Sn2PbSi5 (space group Cm), P_Pb defect, substitution level 1/4 by r2SCAN meta-GGA → density of states within about 0.4 eV of the Fermi energy 0.142 states/eV per atom
monoclinic Y2O3 (space group C2/m), N_O defect (site 5 of 5), substitution level 1/18 by GGA-PBE → net spin magnetic moment per cell 1 μ_B, largest on-site spin moment 0.654 μ_B
3C-SiC, (1 1 0) surface plane, d_slab = 15.4 Å, hydrogen termination by HSE06 hybrid DFT → calculated Eg^dir 2.628 eV; vs expt.: bulk SiC (cubic, F-43m): smallest direct gap = 6.0 eV (300 K)
ordered Mg0.25Cd0.25Zn0.5S (space group Amm2), Bi_Mg defect, substitution level 1/4 by PW91 (remark: doubtful: the moment doesn't fit the electron count, so bands are partly filled on this k-mesh) → net spin magnetic moment per cell 0.893 μ_B, largest on-site spin moment 0.265 μ_B
α-MgH2 (space group P42/mnm) by GGA-PBEsol → calculated Eg 3.47 eV
NbWMo (space group P3m1) by r2SCAN+D3(BJ)-ATM → density of states within about 0.4 eV of the Fermi energy 0.467 states/eV per atom
PtNiGeSi (space group Pmc21), (010) surface, 17.6 Å film by GGA-PBE → vacuum work function 4.68 eV
BP (space group P63/mmc) by rev-vdW-DF2 → cell parameter a 3.210 Å, lattice parameter c 7.089 Å
ordered Hf0.5Zr0.5N (space group P-6m2), (11-20) surface plane, film 6.3 angstroms in thickness by GGA-PBE → vacuum work function 3.74 eV
TiO2(B), (1 0 0) surface plane, film 5.8 angstroms in thickness by PBEsol+U → ionization potential 7.76 eV; vs expt.: TiO2 (phase not stated): ionisation energy = 7.3 eV
In7As2Sb5 (space group R3m), Pb_In defect (site 4 of 7), 14.3% Pb doping by GGA-PBE → cell parameter a 4.667 Å, lattice parameter c 79.14 Å, mean distance between the dopant and its 4 nearest neighbours 2.875 Å, per-atom volume change ΔV/V0 2.930 %
TiSi2, slab cut parallel to the (001) plane, about 11 Å thick, with nickel in place of the outermost titanium by GGA-PBEsol → density of states within about 0.2 eV of the Fermi energy 0.441 states/eV per atom
PbSnO3 (space group Cmcm), neutral Pb_Sn defect, 30-atom supercell, referenced to the pure elements by PBEsol+D3(BJ) (remark: doubtful: it includes the strain energy of another functional's geometry) → E_form 2.44 eV
ordered AlP0.6Sb0.4 (space group R3m), neutral V_Sb defect (site 1 of 2), 40-atom simulation cell by WC (remark: doubtful: the moment doesn't fit the electron count, so bands are partly filled on this k-mesh) → net spin magnetic moment per cell 0.777 μ_B, largest on-site spin moment 0.161 μ_B
cinnabar CdTe (space group P3121), (10-10) surface plane, film 17.0 angstroms in thickness by GGA-PBEsol → electron affinity χ 4.17 eV; vs expt.: CdTe (zinc blende, F-43m): electron affinity = 4.28 eV (300 K)
ZnIn2S4 (space group Fd-3m), Mg_In defect, 12.5% Mg doping by DFT-LDA (remark: doubtful) → net spin magnetic moment per cell 0.331 μ_B, largest on-site spin moment 0.025 μ_B
Al4AsP3O16 (space group I-4) by PBE+D3 → mixing energy relative to AlAsO4 and AlPO4 in the I-4 structure 1.872 meV atom⁻¹
TaRuN (space group P4/nmm), neutral V_Ta defect, 24-atom simulation cell by GGA-PBEsol → density of states within about 0.4 eV of the Fermi energy 0.671 states/eV per atom
InGaS3 (space group C2/m), (0 0 1) surface plane, film 7.0 angstroms in thickness by GGA-PBEsol (remark: doubtful: a label or description may not fit the structure that was computed) → electron affinity χ 4.36 eV
As2Se3 (space group P21/c), sheet, 2 layers by SevenNet-l3i5+D3(BJ) (machine-learned potential) → energy of cleavage 0.43 J/m²
ZnSiN2 (space group R-3m) by HSE06@PBE → calculated Eg 3.61 eV
ordered Hf0.5Zr0.5O2 (space group P21) by WC (remark: doubtful: it includes the strain energy of another functional's geometry) → ΔEf -3.67 eV per atom
TiSiO4 (space group Cmmm), (1 0 0) surface plane, film 6.2 angstroms in thickness by PBEsol+U → electron affinity χ 4.31 eV
Hf2PbSi (space group Pmn21), (1 0 0) surface plane, film 7.9 angstroms in thickness by r2SCAN+rVV10 (remark: doubtful: it includes the strain energy of another functional's geometry) → surface formation energy 1.53 J/m²
Cs2PdC2 (space group P-3m1) by HSE06 hybrid DFT → calculated Eg 2.56 eV
monoclinic HfO2 (space group P21/c), (001) surface, 7.8 Å film by HSE06@PBE → ionization potential 8.44 eV
ordered In0.5AlGa0.5O3 (space group R3) by SevenNet-l3i5 (machine-learned potential) → Voigt–Reuss–Hill shear modulus 91.90 GPa, E_Hill 238.5 GPa, elastic stiffness c11 356.1 GPa, elastic stiffness c12 162.0 GPa, elastic stiffness c13 106.8 GPa, elastic stiffness c33 315.2 GPa
Ti3W2Si3 (space group P63/mcm) by r2SCAN meta-GGA (remark: doubtful: the average over energy may be far from the value at the Fermi level itself, and can even change the other way) → density of states within about 0.4 eV of the Fermi energy 0.618 states/eV per atom
SnSi2N4 (space group P21/m), (010) surface, 7.6 Å film by PBEsol+D3(BJ) → ionization potential 5.50 eV
HfTi5N6 (space group C2/m) by GGA-PBE → atomic volume 10.0 Å^3/atom
Al4BAs5 (space group Cm), Zn_Al defect (site 3 of 4), substitution level 1/12 by r2SCAN meta-GGA → cell parameter a 6.736 Å, lattice parameter b 3.891 Å, lattice parameter c 16.23 Å, mean distance between the dopant and its 4 nearest neighbours 2.419 Å, per-atom volume change ΔV/V0 -0.325 %
CaCd3 (space group Pm-3m), neutral Cd_i defect, 32-atom simulation cell by r2SCAN meta-GGA → density of states within about 0.4 eV of the Fermi energy 0.474 states/eV per atom